Simulation summary

When the Fe-Ga compound Fe2Ga3 [P4/m] is calculated with DFT (r2SCAN), the bulk modulus is 131 GPa. We ran DFT (r2SCAN) on manganese beryllium silicide (Mn9Be5Si13) [I4mm] (remark: the magnetic order is undecided) and found that its net magnetic moment is 0.03 μB/atom. We ran PET-OMat, harmonic (on a structure that the potential relaxed and DFT didn't) on barium molybdenum oxide (BaMo2O4) [P21/m] and found that its lowest optical phonon at Γ (negative if imaginary) by a learned potential is 40 cm⁻¹, its highest phonon at Γ without the LO shift by a learned potential is 535 cm⁻¹, its lowest phonon among the waves that double the cell (negative if imaginary) by a learned potential is -42 cm⁻¹, its most imaginary phonon (negative, or 0 if there is none) by a learned potential is -42 cm⁻¹ and its top of the phonon spectrum by a learned potential is 578 cm⁻¹. We ran r2SCAN+U+V on cesium silver fluoride (CsAg2F5) [C2/c] (element: Ag) and found that its mean U by linear response in r2SCAN is 5.31 eV and its mean V to the ligands by linear response in r2SCAN is 1.25 eV. When Ni2Fe3F12 [C2/m] is calculated with r2SCAN+U, the density is 4.16 g/cm³. When potassium magnesium tin oxide (K2MgSnO4) [P2/m] is calculated with DFT (r2SCAN), the formation energy is -2.06 eV/atom. We ran DFT (PBEsol) on the Sm-Tl compound Sm3Tl5 [Cmcm] and found that its formation energy is -0.44 eV/atom. When AsHSi [Pna21] is calculated with DFT (r2SCAN), the density is 3.53 g/cm³ and the cohesive energy is 3.19 eV/atom.